DFT results

| compound | symmetry | theory | result |
|---|---|---|---|
| SrCaPt4 | F-43m | r2SCAN | average volume of strontium atoms by Bader partitioning 16.4 Å^3; average volume of calcium atoms by Bader partitioning 13.0 Å^3; average volume of platinum atoms by Bader partitioning 21.6 Å^3 |
| Ir2InB2 | I4/mmm | r2SCAN | average volume of iridium atoms by Bader partitioning 17.9 Å^3; average volume of indium atoms by Bader partitioning 16.0 Å^3; average volume of boron atoms by Bader partitioning 5.7 Å^3 |